Calculated properties

According to PET-OMat-S (machine-learned potential), Cd₃Mg₃S₅Se in P3m1, no. 156 has a C44 of 15.62 GPa, a Poisson's ratio (Hill) of 0.346, a longitudinal sound velocity v_l (polycrystalline) of 4.606 km s⁻¹, an aggregate shear-wave velocity V_S of 2.233 km s⁻¹ and a θ_D^el of 254.8 K. At the PBE level, MoNbV₂O₈ in Cmmm, no. 65 (+1% isotropic strain within the (100) plane) shows a density of states N(E) averaged over approximately E_F ± 0.4 eV of 0.515 states/eV per atom, a spin polarization ratio near the Fermi energy of 63.76 %, a largest single-site spin moment (m_max) of 1.467 μ_B, an E(ε) − E(0) of 2.981 meV per atom and a mean biaxial stress (tension positive) of 4.412 GPa. According to PBEsol, rocksalt SrSe (uniaxial ε_[001] = +2.4%, ε_⊥ = 0) has a hole conductivity effective mass (directional harmonic mean) of 0.408 m_0, an E(ε) − E(0) of 4.993 meV per atom and a uniaxial stress σ (positive in tension) of 2.196 GPa. At the MACE-MPA-0 (machine-learned potential) level, GeSi4C4Sn in Imm2 shows a formation energy of 0.04 eV per atom. According to vdW-DF2, MoSSe in Cm, no. 8 (+1% isotropic strain within the (100) plane) has a hole conductivity effective mass (directional harmonic mean) of 0.795 m_0. At the PBE+D3(BJ) level, Sn₄ZrS₁₀ in P3̄m1, no. 164 (+1.6% isotropic strain within the (0001) plane) shows a relative change in the (0001) interplanar spacing of -1.299 %. According to PBE, Hg₃PbSe₂Te₂ in R3m, no. 160 (fixed PbCd₃Se₂Te₂ cell) has a mean nearest-neighbour distance of 2.977 Å and an average nearest-neighbor distance at the 6-coordinate Hg site of 2.995 Å. According to MACE-MPA-0 (machine-learned potential), In₂GeSnO₇ in Cm, no. 8 has a Voigt–Reuss–Hill shear modulus of 41.17 GPa, a Hill Young's modulus E_H of 108.4 GPa, a Poisson's ratio (Hill) of 0.316, a longitudinal sound velocity v_l (polycrystalline) of 5.221 km s⁻¹, an aggregate shear-wave velocity V_S of 2.708 km s⁻¹ and a θ_D^el of 371.5 K. According to SevenNet-0 (machine-learned potential), TaVSi₄ in C2/m, no. 12 has an incompressibility of 183 GPa. At the SevenNet-0 (machine-learned potential) level, Fe₂KAs₂ in I4/mmm, no. 139 (+1% [100] uniaxial strain) shows an average volume per atom of 20.0 Å³/atom. At the PBEsol level, SiO₂ in P1, no. 1 (+1% isotropic strain within the (001) plane) shows a computed energy gap of 5.70 eV. When unstrained SiO2 (phase not stated) is measured, the band gap is 8.6 eV. At the PBEsol level, Al₂AsPO₈ in I4̄, no. 82 shows a formation energy of -2.29 eV per atom. At the MACE-MPA-0 (machine-learned potential) level, InScYN₃ in I4mm, no. 107 shows a C44 of 109.2 GPa. According to PBE, ordered Sn₀.₂Ge₀.₈Te in I4/mmm, no. 139 (P = 6 GPa) has a (V − V_0)/V_0 of -9.880 %. According to PET-OMAD-S (machine-learned potential), Ta in Fm-3m has a ΔE (vs. P42/mnm phase) of 232.4 meV per atom. According to PBEsol, Al₂GaIn₄P₇ in R3m, no. 160 (P = 0.5 GPa) has a m_e* of 0.12 m_0.